At the r2SCAN level, cubic Ti6Ni7Al16 in Fm-3m shows a mean Bader basin volume (Ti) of 12.3 Å³, a mean Bader basin volume (Ni) of 26.3 Å³ and a mean Bader basin volume (Al) of 9.1 Å³.
According to r2SCAN+U, orthorhombic K2NaTiF6 in Immm has a mean Bader basin volume (K) of 19.3 Å³, a mean Bader basin volume (Na) of 7.3 Å³, a mean Bader basin volume (Ti) of 7.8 Å³ and a mean Bader basin volume (F) of 15.4 Å³.